α-quartz GeO2 (P3121, no. 152), P–vacancy complex (PGe–VGe), charge-state-specific ground-state geometry | DD-r²SCAN (remark: depends on the cell's size; not checked against measurements) | lowest principal elastic dipole moment at charge -1 and EF = Ev (positive sign: defect expands the lattice) -22.7 eV | intermediate principal value of the elastic dipole tensor (positive = expansive) for charge state -1, Fermi level at the VBM -6.2 eV | most positive principal value of the elastic dipole tensor for charge state -1, Fermi level pinned at the VBM (positive for an expansive defect) 2.8 eV
Si(100)-(2×1) with every dimer capped by one OH and one H, the OH groups aligned on one side of the row, O atom (in O2S; bonded to S, and to Si of the surface; one of 2 alike) of reacted SO2 (inserted into a surface Si-Si bond), θ = 0.85 nm⁻² | r²SCAN on r²SCAN+rVV10 geometries (remark: the surface is metastable, as it has a lower form; other products may be lower) | Bader atomic charge q(O) in the electronic ground state -1.38 e | Bader charge on O in the core-hole state, including the charge of the hole -0.82 e | Bader electron gain ΔN of the adsorbate in response to core ionization (overestimates the transferred charge) 0.30